DFT results

Q: What does hybrid DFT (HSE06) give for Pt<sub>2</sub>Se<sub>5</sub>Te<sub>3</sub>Zr<sub>2</sub> [Pm] ([010] axis strained uniaxially by +0.8%)?
A: The N(E) within ~0.4 eV of E<sub>F</sub> is 0.106 states/eV per atom.

Task: estimate the MS-B86bl result for Ge<sub>2</sub>Ni<sub>2</sub>PdTi [P-6m2] (in the PdCoNi<sub>2</sub>Ge<sub>2</sub> lattice).
Answer: N(E) within ~0.2 eV of E<sub>F</sub> 0.615 states/eV per atom